Compound; Symmetry; System; Theory; Result
cubic NbFeF₆; Fm3̄m, #225; (311)-layered antiferromagnetic order; vdW-DF2; "electronic density of states near the Fermi level (within about 0.4 eV) 0.782 states/eV per atom; maximum spin magnetic moment on a single atom 3.518 μB"
orthorhombic InPdNiSrSi; Pma2, #28; -; HSE06; electronic density of states near the Fermi level (within about 0.4 eV) 0.436 states/eV per atom
trigonal CdGeTeO₆; P3̄1m, #162; -; mBEEF; electronic density of states near the Fermi level (within about 0.4 eV) 0.585 states/eV per atom
trigonal Pt₃NbS₈; P3̄m1, #164; +1.2% biaxial strain parallel to (0001); LDA; electronic density of states near the Fermi level (within about 0.4 eV) 0.232 states/eV per atom